Simulation summary

* VSnS₄, freestanding sheet, -1% uniaxial strain in its plane, at right angles to a shortest lattice vector: PBE work function 5.9 eV
* MoReS₄, freestanding sheet: LDA work function 4.6 eV
* MoS₂, freestanding sheet: r2SCAN+rVV10 work function 5.9 eV
* WVS₄, freestanding sheet, +3% biaxial strain in its plane: PBEsol work function 6.0 eV